orthorhombic MnFePtNi (Pmmm) ((001) plane strained biaxially by +0.5%) was studied in GGA-PBE, where its lattice constant a equals 3.676 Å, its b equals 3.797 Å, its length of lattice vector c equals 3.768 Å, its theoretical density equals 11.51 g/cm3, its average nearest-neighbor distance equals 2.632 Å and its minimum distance from Ni to its nearest neighbors equals 2.632 Å.